1. hexagonal close-packed nickel, biaxially strained by -1.5% in the (0001) plane: revPBE lowest optical phonon at the zone centre (negative if imaginary) 121.3 cm⁻¹